r²SCAN+SOC gives hexagonal Co3Mo (P-6m2) a density of states within about 0.2 eV of the Fermi level of 0.964 states/eV per atom, a largest spin moment on one atom of 1.878 μB and a largest orbital moment on one atom, in size of 0.098 μB.
PBEsol+SOC gives rhombohedral SmLiS2 (R-3m) a density of states within about 0.2 eV of the Fermi level of 2.046 states/eV per atom, a largest spin moment on one atom of 5.095 μB and a largest orbital moment on one atom, in size of 1.989 μB.
DFT (PBEsol) predicts that hexagonal CoTiSi (P-62m) (-1.5% isotropic strain within the (10-10) plane) has a density of states within about 0.2 eV of the Fermi level of 0.749 states/eV per atom, an energy relative to the unstrained cell of 7.651 meV/atom and a mean in-plane stress, positive in tension of -5.809 GPa.
DFT (PBEsol) predicts that trigonal AgRh3Ir2 (P3m1) has a density of states within about 0.2 eV of the Fermi level of 1.228 states/eV per atom.
hybrid DFT (HSE06) gives orthorhombic Al5Ru2Ti (Pmmm) a density of states within about 0.2 eV of the Fermi level of 0.231 states/eV per atom, a shear modulus (Hill average) of 76.92 GPa, a Young's modulus (Hill average) of 199.9 GPa, a Poisson's ratio (Hill average) of 0.299, a longitudinal speed of sound in a polycrystal of 6.904 km/s and a transverse speed of sound in a polycrystal of 3.695 km/s.
DFT-LDA predicts that monoclinic Pt5Au (C2/m) (under 16 GPa pressure) has a density of states within about 0.2 eV of the Fermi level of 1.425 states/eV per atom.
DFT (r2SCAN) gives monoclinic Au4HfSc (C2/m) ([001], [010] shear strain component = +4.5%) a density of states within about 0.2 eV of the Fermi level of 0.200 states/eV per atom, an energy relative to the unstrained cell of 12.04 meV/atom and a shear stress of 4.673 GPa.
hybrid DFT (HSE06) predicts that orthorhombic ordered La2GeS0.5Se0.5 (Cmmm) (under 1 GPa pressure) has a density of states within about 0.2 eV of the Fermi level of 0.170 states/eV per atom.
TPSS gives tetragonal O (I4/mmm) (under 4 GPa pressure) a density of states within about 0.2 eV of the Fermi level of 0.362 states/eV per atom and a mean Fermi velocity of 5.903 10⁵ m/s.
DFT (PBEsol) predicts that monoclinic Zr6Si2BC (C2/m) has a density of states within about 0.2 eV of the Fermi level of 0.737 states/eV per atom.
DFT (r2SCAN) predicts that Ba2InSbP (P21/m) (at 2 GPa) has a density of states within about 0.2 eV of the Fermi level of 0.469 states/eV per atom.
SCAN+rVV10 gives Sn3S4Te2 (P3m1) a density of states within about 0.2 eV of the Fermi level of 0.264 states/eV per atom.